Computed values

At the r2SCAN level, the silver titanium tin sulfide Ag₂TiSnS₄ (Pmn2₁) shows an average atomic basin volume of silver from Bader analysis of 21.8 Å^3, an average atomic basin volume of titanium from Bader analysis of 10.5 Å^3, an average atomic basin volume of tin from Bader analysis of 25.2 Å^3 and an average atomic basin volume of sulfur from Bader analysis of 28.0 Å^3.
According to r2SCAN+rVV10, LaAgTeSe (P21/c) has a m*_h (5° off [101]) of 0.25 m0, a m*_h (13° off [101̄]) of 0.80 m0 and an effective hole mass parallel to b of 0.88 m0.
According to r2SCAN, the Pd-Cu-Zn compound Pd₂CuZn (P4/mmm) has an imaginary part of the interband dielectric function at 0.5 eV of 23, an imaginary part of the interband dielectric function at 0.75 eV of 28, an imaginary part of the interband dielectric function at 1 eV of 31, an imaginary part of the interband dielectric function at 1.25 eV of 30, an imaginary part of the interband dielectric function at 1.5 eV of 25 and an imaginary part of the interband dielectric function at 2 eV of 17.
At the r2SCAN+rVV10 level, BaPtAgSb2 (P4/nmm) shows a mean net atomic charge of Ba from Bader analysis of 1.31 e, a mean net atomic charge of Pt from Bader analysis of -1.09 e, a mean net atomic charge of Ag from Bader analysis of -0.18 e and a mean net atomic charge of Sb from Bader analysis of -0.02 e.